- RbSc9Zr4O2 (P-6m2): a learned potential, on slabs that it relaxed and DFT didn't Wulff area fraction of the main facet family from slabs relaxed with a machine-learning potential but not with DFT 84 %, elongation of the equilibrium crystal shape from slabs relaxed with a machine-learned potential rather than DFT 1, Wulff shape sphericity (MLIP-relaxed slabs, no DFT relaxation) 0.46